Simulation summary

Compound	Space group	Method	σ_abs/V for a small spherical nanoparticle in water at λ = 400–700 nm [μm²/μm³]	σ_abs/V for a small spherical nanoparticle in water at λ = 700–1350 nm [μm²/μm³]
ZnGaAl4	Cmcm	r²SCAN	3.9	1.0
Hf4CP2N	P-3m1	r²SCAN	16	5.1
ZrCo5B2	Immm	r²SCAN	13	4.4
MnIrZnGa	F-43m	r²SCAN	21	8.5
La4SiAs2	I-42d	r2SCAN+rVV10	14	6.8
Bi2Sn3Te6	R3m	r2SCAN+rVV10	9.1	3.1
Ca2NiPt3Ge4	P-4m2	r²SCAN	29	4.7
Y3Ge2Se	Immm	r²SCAN	19	12
Ni6Zn2CN	P4/mmm	r²SCAN	20	8.9
PdPt5Zn2	Pbam	r²SCAN	15	3.8
Nb3GaN	Cmcm	r²SCAN	12	4.1
Sc2HfRh5Si2	P4/mbm	r²SCAN	14	5.2